Simulation summary

[HSE03] tetragonal Ta4Nb3V (space group P4/mmm): density of states N(E) averaged over approximately E_F ± 0.4 eV = 1.243 states/eV per atom
[BEEF-vdW] YScAu2Ga2, thin (11-20)-oriented layer, ~9 Å thick: work function Φ = 4.4 eV
[GFN1-xTB (tight binding)] monoclinic titanium diselenide (TiSe2) (space group C2/m), Ta_Ti defect, 1-in-12 replacement: density of states N(E) averaged over approximately E_F ± 0.4 eV = 1.718 states/eV per atom
[r²SCAN] triclinic Nb5S2 (space group P-1), V_Nb^{0} defect (4-fold site), in the sulfur-rich limit, using a cell of 28 atoms: E_form = 0.5 eV
[EAM (force field)] tetragonal MoCo8(100) slab (space group I4/mmm), film thickness 14.9 Å: specific surface energy = 2.1 J m-2
[r²SCAN] rhombohedral Co3PdNi4 (space group R3m): unit-cell parameter a = 2.523 Å, lattice constant c = 49.05 Å
[r²SCAN+SOC] Hg2ZnS2Se (space group Cm), P substituting for S (site 4 of 4), 1 in 12 (remark: doubtful: it includes the strain energy of another functional's geometry): substitution energy = 1.7 eV
[HSE06+D3(BJ)] trigonal TiPtS3Se (space group P3m1), P_S defect (site 3 of 3), 1-in-12 replacement: substitution energy = 2.1 eV
[HSE06+D3(BJ)] rhombohedral HfSnPtSe6 (space group R3), two-dimensional (2D) nanosheet, 1-layer slab: IP = 6.2 eV
[optB88-vdW] CrMo2Co5 (space group Cmmm): density of states N(E) averaged over approximately E_F ± 0.4 eV = 1.118 states/eV per atom, degree of spin polarisation around E_F = -2.82 %, maximum local spin moment = 0.596 μ_B
[HSEsol] Ba4SeTe3 (space group Cmmm): orientationally averaged effective hole mass (harmonic average) = 0.416 m₀
[GGA-PBEsol] L-Mg2NF(110) slab, film thickness 4.4 Å: EA = 4.3 eV